{"compound": "the reaction Pt(CH2CHCH2)2* → Pt(CH2CHCH2)(CH2CHCH)* + H* on Si-terminated PtSi(011) (axes b < a < c)", "method": "RPBE//rev-vdW-DF2", "remark": "the barrier may be too low, as DFT didn't follow the whole path", "E_a from the adsorbed reactant [eV]": 0.95, "transition-state energy relative to the gas-phase reactant [eV]": -1.46}
{"compound": "*IrO(CH2CHCHCH2) → *Ir(CH2CHCHCH2) + *O over Ir(111)", "method": "RPBE//rev-vdW-DF2", "E_a from the adsorbed reactant [eV]": 0.32}
{"compound": "*MoOF4 → *MoOF3 + *F over Mo(111)", "method": "r²SCAN+rVV10//rev-vdW-DF2", "remark": "the same calculation in rev-vdW-DF2 missed its lab check; it probably has a faster way to split", "E_a from the adsorbed reactant [eV]": 0.04, "transition-state energy relative to the gas-phase reactant [eV]": -5.37}
{"compound": "the reaction CH2CCHCCH* → CH2CCHCC* + H* on Al/Ni-terminated NiAl(110)", "method": "r²SCAN+rVV10//rev-vdW-DF2", "remark": "the same calculation in rev-vdW-DF2 missed its lab check", "E_a from the adsorbed reactant [eV]": 0.95, "transition-state energy relative to the gas-phase reactant [eV]": -2.51}
{"compound": "surface reaction B2_ads → 2 B_ads at the Co/Si-terminated (100) surface of CoSi", "method": "RPBE//rev-vdW-DF2", "remark": "the surface itself rearranges; the saddle has no imaginary mode on a rigid slab; a lower path, on which other bonds change too, may exist; the barrier may be far too high, as the path may not begin at the reactant's lowest pose", "E_a from the adsorbed reactant [eV]": 1.98}
{"compound": "dissociation of SiH2I2* into SiHI2* and H* on the Si-terminated TiSi(210) surface (lattice parameters b < c < a)", "method": "RPBE//rev-vdW-DF2", "remark": "it probably has a faster way to split", "E_a from the adsorbed reactant [eV]": 0.17, "transition-state energy relative to the gas-phase reactant [eV]": -0.60}
{"compound": "H–I bond cleavage in adsorbed HI, leaving H* and I*, on tetragonal WSi2(112) with Si termination", "method": "rev-vdW-DF2", "remark": "this method missed its lab check", "E_a from the adsorbed reactant [eV]": 0.00, "transition-state energy relative to the gas-phase reactant [eV]": -0.34}
{"compound": "reaction Al(N(CH3)2)2(Cp)* → Al(N(CH3)2)2* + (Cp)* on Al-terminated γ-TiAl(110)", "method": "RPBE//rev-vdW-DF2", "E_a from the adsorbed reactant [eV]": 0.18, "transition-state energy relative to the gas-phase reactant [eV]": -0.58}
{"compound": "splitting of adsorbed Ta(NH2)Cl4 into adsorbed Ta(NH2)Cl3 and one chlorine adatom on the nitrogen-terminated (10-11) plane of epsilon-phase TaN", "method": "RPBE//rev-vdW-DF2", "remark": "a bond is so stretched that an adsorbate may be little more than its pieces", "E_a from the adsorbed reactant [eV]": 0.07}
{"compound": "SiH2* → SiH* + H* on the Si/Ti-terminated C54-TiSi2(131) surface (lattice parameters a < b < c)", "method": "r²SCAN+rVV10//rev-vdW-DF2", "remark": "the same calculation in rev-vdW-DF2 missed its lab check", "E_a from the adsorbed reactant [eV]": 0.35}
{"compound": "reaction Mo((CH3)3CNH)(NH)* → Mo((CH3)3CN)(NH)* + H* on Mo/N-terminated β-Mo2N(001)", "method": "rev-vdW-DF2", "remark": "this method missed its lab check; the barrier may be too low, as DFT didn't follow the whole path", "E_a from the adsorbed reactant [eV]": 0.75}
{"compound": "Ta(CH3)Cl2* → TaCl2* + CH3* on Si-terminated TaSi2(10-12)", "method": "r²SCAN+rVV10//rev-vdW-DF2", "remark": "the same calculation in rev-vdW-DF2 missed its lab check; the surface itself rearranges", "E_a from the adsorbed reactant [eV]": 0.84}
{"compound": "breakdown of CCH2OH already adsorbed on cobalt (0001) into CH2C* and OH*", "method": "optB88-vdW//rev-vdW-DF2", "remark": "the same calculation in rev-vdW-DF2 missed its lab check", "E_a from the adsorbed reactant [eV]": 0.62}
{"compound": "Al(CH3CH(CH2)CH3)(acac)* → Al(acac)* + CH3CH(CH2)CH3* on the Al/Ir-terminated IrAl(110) surface", "system": "acac: acetylacetonate", "method": "r²SCAN+rVV10//rev-vdW-DF2", "remark": "the same calculation in rev-vdW-DF2 missed its lab check", "E_a from the adsorbed reactant [eV]": 1.03}
{"compound": "*CH3N(C)CH2 → *CH3N(C)CH + *H over W(110)", "method": "optB88-vdW//rev-vdW-DF2", "remark": "the same calculation in rev-vdW-DF2 missed its lab check", "E_a from the adsorbed reactant [eV]": 0.58}
{"compound": "RhCl3(ads) → RhCl2(ads) + Cl(ads) on RhAl(110) with mixed Al/Rh termination", "method": "optB88-vdW//rev-vdW-DF2", "remark": "the same calculation in rev-vdW-DF2 missed its lab check; it probably has a faster way to split", "E_a from the adsorbed reactant [eV]": 0.06, "transition-state energy relative to the gas-phase reactant [eV]": -4.54}